Calculated properties

According to r2SCAN, Na2AgPO4 (space group I-42m, #121) has a lattice constant a of 4.866 Å and a lattice constant c of 9.144 Å.
According to r2SCAN, Rh at the Fe position (next to 8 Fe) in gupeiite (Fe3Si) (1 in 24) has a lattice constant a of 5.653 Å, a mean distance from the doped site to its 8 nearest neighbours of 2.490 Å and a change in volume per atom of 1.706 %.
At the r2SCAN level, MgSn2O3 (space group C2/m, #12) shows a lattice constant a of 9.918 Å, a lattice constant b of 5.412 Å, a lattice constant c of 8.240 Å, a density of 5.009 g/cm³, a mean distance to the nearest neighbour of 2.067 Å and a β of the conventional cell of 111.8 °.
At the r2SCAN level, Cl at the O position (4-fold site) in NiCu3O6 (space group Cmmm, #65) (1 in 18) shows a lattice constant a of 7.358 Å, a lattice constant b of 9.570 Å, a lattice constant c of 2.895 Å, a mean distance from the doped site to its 2 nearest neighbours of 2.161 Å and a change in volume per atom of 4.597 %.
At the r2SCAN level, V5MoMn4 (space group P4/mmm, #123) shows a lattice constant a of 2.892 Å, a lattice constant c of 14.58 Å, a density of 7.767 g/cm³, a mean distance to the nearest neighbour of 2.499 Å and a shortest distance between two atoms of 2.486 Å.
At the r2SCAN level, Sc3CoAg2 (space group Cmmm, #65) shows a lattice constant a of 4.631 Å, a lattice constant b of 13.82 Å and a lattice constant c of 6.836 Å.
According to r2SCAN, Mg8LaZn4 (space group C2/m, #12) has a lattice constant a of 11.22 Å, a lattice constant b of 9.838 Å and a lattice constant c of 5.455 Å.
According to r2SCAN, Ca9In4 (space group I4/m, #87) has a lattice constant a of 12.63 Å, a lattice constant c of 5.392 Å, a density of 3.168 g/cm³, a mean distance to the nearest neighbour of 3.262 Å and a shortest distance between two atoms of 3.211 Å.
According to HSE06, ZnAl2SnO6 (space group R3, #146) has a lattice constant a of 5.016 Å and a lattice constant c of 13.37 Å.
At the r2SCAN level, Co at the Pd position in ScPdAg (space group I4mm, #107) (1 in 9) shows a lattice constant a of 3.436 Å, a lattice constant c of 8.927 Å, a mean distance from the doped site to its 14 nearest neighbours of 3.006 Å and a change in volume per atom of -0.529 %.
According to r2SCAN, Sc4AuSeS2 (space group P2/m, #10) has a lattice constant a of 6.536 Å, a lattice constant b of 3.708 Å and a lattice constant c of 6.705 Å.
According to r2SCAN, MgNi4As2 (space group P42/mnm) has a lattice constant a of 7.131 Å, a lattice constant c of 3.657 Å, a density of 7.303 g/cm³, a mean distance to the nearest neighbour of 2.375 Å and a shortest distance between two atoms of 2.311 Å.
At the r²SCAN+rVV10 level, I at the Se position (next to 1 Pt and 2 Ti) in TiPtS2Se2 (space group Pm, #6) (1 in 8) shows a lattice constant a of 5.929 Å, a lattice constant b of 3.575 Å, a lattice constant c of 5.965 Å, a mean distance from the doped site to its 3 nearest neighbours of 2.950 Å and a change in volume per atom of 2.258 %.
According to PBEsol, Sc substituting for Ho in HoBi2O4Cl (space group P4/mmm) (1 in 4) has a lattice constant a of 3.823 Å, a lattice constant c of 8.799 Å, a mean distance from the doped site to its 8 nearest neighbours of 2.271 Å and a change in volume per atom of -1.332 %.
According to PBEsol, Ga at the Ge position in Ba4GeP (space group Fddd, #70) (1 in 4) has a lattice constant a of 10.91 Å, a lattice constant b of 10.92 Å, a lattice constant c of 15.44 Å, a mean distance from the doped site to its 8 nearest neighbours of 3.394 Å and a change in volume per atom of 0.360 %.
According to r2SCAN, Sc4Ag2InAl (space group R-3m, #166) has a lattice constant a of 4.882 Å and a lattice constant c of 23.98 Å.
In the lab, HgSe (F-43m) shows a density of 8.25 g/cm³ (300 K). At the HSE06 level, HgSe (space group Pmn21) shows a lattice constant a of 11.88 Å, a lattice constant b of 4.210 Å, a lattice constant c of 6.665 Å, a density of 8.355 g/cm³, a mean distance to the nearest neighbour of 2.580 Å and a shortest distance between two atoms of 2.567 Å.
According to PBEsol, Pd substituting for Co in L12 TiCo3 (space group Pm-3m) (1 in 24) has a lattice constant a of 3.566 Å, a mean distance from the doped site to its 12 nearest neighbours of 2.578 Å and a change in volume per atom of 1.564 %.
According to r2SCAN, W2TiVO8 (space group P2/m, #10) (remark: not the ground state) has a lattice constant a of 4.754 Å, a lattice constant b of 2.864 Å and a lattice constant c of 9.489 Å.
At the r2SCAN level, Mg at the Li position in LiSr2CuO4 (space group P4/mmm, #123) (1 in 4) shows a lattice constant a of 5.555 Å, a lattice constant c of 3.422 Å, a mean distance from the doped site to its 4 nearest neighbours of 1.995 Å and a change in volume per atom of 0.791 %.
According to r2SCAN, Hg substituting for In (site 3 of 4) in In4Ga2AlP7 (space group R3m) (1 in 12) has a lattice constant a of 4.032 Å, a lattice constant c of 69.61 Å, a mean distance from the doped site to its 4 nearest neighbours of 2.513 Å and a change in volume per atom of -0.224 %.
At the r2SCAN level, Hg2ZnS3 (space group C2) shows a lattice constant a of 6.441 Å, a lattice constant b of 4.513 Å and a lattice constant c of 9.489 Å.
According to r2SCAN, Br substituting for O (site 1 of 3) in Sr2ZnO3 (space group Pnma) (1 in 24) has a lattice constant a of 7.321 Å, a lattice constant b of 3.530 Å, a lattice constant c of 14.11 Å, a mean distance from the doped site to its 2 nearest neighbours of 2.560 Å and a change in volume per atom of 4.061 %.
According to r2SCAN, In at the Ru position in WMoRuIr (space group Pmmm, #47) (1 in 8) has a lattice constant a of 3.879 Å, a lattice constant b of 3.915 Å, a lattice constant c of 3.929 Å, a mean distance from the doped site to its 12 nearest neighbours of 2.851 Å and a change in volume per atom of 1.282 %.
According to r²SCAN+rVV10, Cu at the Nb position (site 2 of 2) in NbSe2 (space group P6_3/mmc, #194) (1 in 12) has a lattice constant a of 3.481 Å, a lattice constant c of 25.04 Å, a mean distance from the doped site to its 6 nearest neighbours of 2.639 Å and a change in volume per atom of -0.127 %.
According to r2SCAN, Ge at the Ga position (site 1 of 2) in CdGa2Se2Te2 (space group P1, #1) (1 in 10) has a lattice constant a of 5.985 Å, a lattice constant b of 6.053 Å, a lattice constant c of 7.053 Å, a mean distance from the doped site to its 4 nearest neighbours of 2.658 Å and a change in volume per atom of 0.437 %.
According to r2SCAN, V substituting for Nb in Ta5Nb2N7 (space group P-6m2) (12.5% V) has a lattice constant a of 2.936 Å, a lattice constant c of 20.12 Å, a mean distance from the doped site to its 6 nearest neighbours of 2.196 Å and a change in volume per atom of -0.660 %.
At the r2SCAN level, Bi substituting for Ge in La3GeS2 (space group P-3m1) (1 in 4) shows a lattice constant a of 4.318 Å, a lattice constant c of 10.40 Å, a mean distance from the doped site to its 6 nearest neighbours of 3.159 Å and a change in volume per atom of 1.350 %.
At the r2SCAN level, Ca2IrPdZn (space group Imm2) shows a lattice constant a of 4.167 Å, a lattice constant b of 8.677 Å, a lattice constant c of 5.718 Å, a density of 7.136 g/cm³, a mean distance to the nearest neighbour of 2.731 Å and a shortest distance between two atoms of 2.514 Å.
According to r²SCAN+D3(BJ), InGa3TeSe3 (space group P3m1, #156) has a lattice constant a of 3.901 Å and a lattice constant c of 16.65 Å.
According to r2SCAN, La2CrGa6 (space group Fm-3m, #225) (remark: not the ground state) has a lattice constant a of 9.067 Å, a density of 6.668 g/cm³, a mean distance to the nearest neighbour of 2.759 Å and a shortest distance between two atoms of 2.625 Å.
At the r2SCAN level, Sc2GeSe (space group R-3m, #166) shows a lattice constant a of 3.874 Å and a lattice constant c of 19.30 Å.